First-principles data

optB88-vdW gives Mo₂S₃Se (P2₁/m) a formation energy of -1.0 eV per atom.

DFT-PBEsol predicts that Ti₃Cr₂MoN₆ (P-6) has a magnetic moment of 0.0 μB per atom.

DFT-r2SCAN predicts that Pb_Ba in cubic perovskite BaRuO₃ (sublattice concentration 1/7) has a density of states within about 0.4 eV of the Fermi level of 0.299 states/eV per atom, a spin polarisation near the Fermi level of -42.93 %, a net spin moment of the cell of 14.68 μB and a largest spin moment on one atom of 1.149 μB.

DFT-PBE gives a (010) slab of Ti₅Nb (Cm) (7.1-Å-thick slab) a mean distance to the nearest neighbour of 2.741 Å, a distance between the film's outermost nuclei of 5.569 Å and a shortest distance between two atoms of 2.522 Å.

DFT-PBE gives Sr2SeS (P4/mmm) a shear modulus (Hill average) of 29.50 GPa, a Young's modulus (Hill average) of 72.56 GPa, an energy of mixing from SrSe and SrS in the Fm-3m structure of 14.19 meV/atom, a Poisson's ratio (Hill average) of 0.230, a longitudinal speed of sound in a polycrystal of 4.576 km/s and a transverse speed of sound in a polycrystal of 2.710 km/s.

DFT-PBE gives a neutral C-on-N antisite in TaNbCN (P3m1) (36-atom cell, from the pure elements) a formation energy of 2.1 eV.

DFT-PBE gives a (100) slab of RuRh₅ (C2/m) (11.3-Å-thick slab) a work function of 4.9 eV.

DFT (LDA) gives ScInN₂ (R-3m) a hole mass (harmonic mean over directions) of 0.406 m_e.